Simulation summary

According to PET-OMAD-S (machine-learned potential), a neutral Zr-on-Ta antisite in ZrTaC2 [R-3m] (28-atom cell, from the pure elements) has an E_f of -0.4 eV.

At the rVV10 level, a neutral Sb monovacancy (V_Sb) (site 2 of 2) in PbSb4Te7 [P-3m1] (36-atom host supercell, chemical potentials taken from the elemental phases) shows an E_f of 1.8 eV.

According to vdW-DF2, a neutral O vacancy (site 5 of 6) in La3YO6 [P3m1] (40-atom cell, from the pure elements) (remark: doubtful: it includes the strain energy of another functional's geometry) has an E_f of 7.2 eV.

At the optB88-vdW level, a neutral Au vacancy (next to 7 In and 1 Sb) in Au2In3Sb [R3m] (under +2% of biaxial strain in the (0001) plane (on the ordered crystal's own axes), 24-atom cell, from the pure elements) (remark: doubtful: it includes the strain energy of another functional's geometry) shows an E_f of 0.4 eV.

According to PBE, a neutral Y monovacancy (V_Y) in InSc2YN4 [R3m] (32-atom host supercell, chemical potentials taken from the elemental phases) has an E_f of 7.9 eV.

According to PET-OMat-S (machine-learned potential), a neutral Ge monovacancy (V_Ge) in Heusler ZnNi2Ge (32-atom host supercell, chemical potentials taken from the elemental phases) has an E_f of 1.4 eV.

At the PBEsol level, a neutral In vacancy in KInTe2 [I4/mcm] (32-atom cell, from the pure elements) shows an E_f of 3.5 eV.

According to PBEsol, a neutral W monovacancy (V_W) in tungsten trioxide (WO3) [Pm-3m] (32-atom simulation cell, W-rich chemical potentials) (remark: doubtful: it includes the strain energy of another functional's geometry) has an E_f of 18.1 eV.

According to PBEsol, a neutral Al-on-Ta antisite defect (Al_Ta) in cubic double perovskite strontium aluminum tantalate (40-atom host supercell, chemical potentials taken from the elemental phases) has an E_f of 4.8 eV.

According to PBE+D3(BJ), a neutral As monovacancy (V_As) in Ga4SbAs3 [P-43m] (32-atom host supercell, chemical potentials taken from the elemental phases) (remark: doubtful: it includes the strain energy of another functional's geometry) has an E_f of 2.5 eV.

According to PBE, a neutral Mn monovacancy (V_Mn) in manganese sulfide (MnS) [R-3m] (28-atom simulation cell, Mn-rich chemical potentials) has an E_f of 1.0 eV.

According to PBEsol, a neutral N monovacancy (V_N) in zirconium nitride (ZrN) [P63/mmc] (36-atom simulation cell, N-rich chemical potentials) has an E_f of 3.6 eV.